Calculated properties

Calculations on NaCs$_{2}$SbCl$_{6}$ double perovskite (Fm$\bar{3}$m) with r2SCAN+rVV10 yield an enthalpy of formation of -1.87 eV per atom.
With DFT (r2SCAN), we obtain for AuIrBa$_{2}$C (P4/mmm) an interband imaginary permittivity ε″ at 3 eV of 5.7 and an interband imaginary permittivity ε″ at 5 eV of 5.6.